LaNi2In [P6_3/mmc], (10-10)-oriented surface, t_film = 11.5 Å by GAM -> work function 3.22 eV
ordered In0.4Ga0.6Sb [F222], S_Sb (next to 4 Ga and 2 Sb), on 1 of 15 sublattice sites by AM05 -> density of states within about 0.4 eV of the Fermi level 0.408 states/eV per atom